DFT results

## shandite-type Pb2Pd3S2
r2SCAN results
remark: metallic, and in good metals electrons carry most of the heat
Pugh's ratio B/G: 2.90
longitudinal acoustic velocity: 3.28 km s⁻¹
transverse speed of sound: 1.59 km s⁻¹
average speed of sound: 1.79 km s⁻¹
Debye characteristic temperature: 194 K
amorphous limit of the lattice thermal conductivity: 0.48 W/mK

## Mg-Pt-Ga compound Mg4Pt7Ga6 in Im-3m, no. 229
r2SCAN results
remark: metallic, and in good metals electrons carry most of the heat
Pugh's ratio B/G: 2.92
longitudinal acoustic velocity: 4.27 km s⁻¹
transverse speed of sound: 2.07 km s⁻¹
average speed of sound: 2.33 km s⁻¹
Debye characteristic temperature: 274 K
amorphous limit of the lattice thermal conductivity: 0.73 W/mK

## zinc iron iridium oxide (ZnFeIrO6) in P-31c, no. 163
r2SCAN+U results
Pugh's ratio B/G: 2.41
longitudinal acoustic velocity: 5.48 km s⁻¹
transverse speed of sound: 2.83 km s⁻¹
average speed of sound: 3.17 km s⁻¹
Debye characteristic temperature: 429 K
amorphous limit of the lattice thermal conductivity: 1.3 W/mK

## Sc-Ga-Sn compound Sc5Ga2Sn in I4/mcm, no. 140
r2SCAN results
remark: metallic, and in good metals electrons carry most of the heat
Pugh's ratio B/G: 1.60
longitudinal acoustic velocity: 5.50 km s⁻¹
transverse speed of sound: 3.21 km s⁻¹
average speed of sound: 3.56 km s⁻¹
Debye characteristic temperature: 380 K
amorphous limit of the lattice thermal conductivity: 0.85 W/mK